{"formula": "monoclinic HfO2", "sg": "P21/c", "case": "Si on Hf's site, net spin 0 μB at charge 0 and 1 μB at charge -1, in a metastable form at charge 0", "xc": "r2SCAN", "remark": "one vibration describes it poorly; the host also self-traps holes; such barriers missed their lab check, and real ones can be far lower", "classical hole capture barrier at charge -1 from the configuration coordinate diagram [eV]": 2.26}